Calculated properties

HSE06 hybrid DFT predicts that a Si vacancy near the SiO₂ interface on both polar faces of 4H-SiC (model 4) (1.3 Å into the 4H-SiC from interface 2, the C face, (000-1), of 4H-SiC against SiO2, at a site bonded to 4 C) (remark: one site in one model; a metastable level; the defect moves or rebonds away from this site; includes a wider rearrangement of the stack; its rebonding leaves an atom further out short of a bond; not converged with the cell's size; this method missed its lab check) has an ε(+1/0) − E_VBM, 4H-SiC of 2.58 eV, an EC − E(+1/0) for 4H-SiC of 0.55 eV, a defect level (+1/0) above EV of a-SiO₂ of 5.08 eV and an EC − Et (+1/0, a-SiO₂) of 2.39 eV.
r2SCAN meta-GGA predicts that a Si dangling bond (backed by three C) with N in place of the Si near the interface of Al2O3 on 4H-SiC(0001) (0.9 Å into the 4H-SiC from interface 1, the Si face, (0001), of 4H-SiC against Al2O3) (remark: one site in one model; the same calculation in HSE06 missed its lab check) has an ε(+1/0) − E_VBM, 4H-SiC of 0.51 eV.